First-principles data

r²SCAN+rVV10 gives a substrate-free ZrO₂ film 6 cation layers thick, cut parallel to the (001) plane of the non-polar Pbcn crystal (pristine surface, indexed using lattice parameters 5.0, 5.6 and 5.2 Å) (remark: not checked against measurements) an energy of the parent bulk crystal relative to the bulk monoclinic (P21/c) phase of 142.5 meV per cation.
LDA on r²SCAN+rVV10 geometries predicts that a free-standing (001) film of 6 cation layers cut from tetragonal (P42/nmc) HfO2 (indexed on a 3.6 × 3.6 × 5.2 Å cell, with 1 HF taken up on each face per 25 Å² cell) (remark: not checked against measurements) has an energy of the parent bulk crystal relative to the bulk monoclinic (P21/c) phase of 114.6 meV per cation.
one-shot HSE06 on r²SCAN+rVV10 orbitals and geometries gives a free-standing (011) film of 8 cation layers cut from polar orthorhombic (Pca21) Hf0.5Zr0.5O2 (polar axis c, Hf and Zr in alternate planes, with 2 H2O taken up on each face per 37 Å² cell) (remark: not checked against measurements) an energy of the parent bulk crystal relative to the bulk monoclinic (P21/c) phase of 66.1 meV per cation.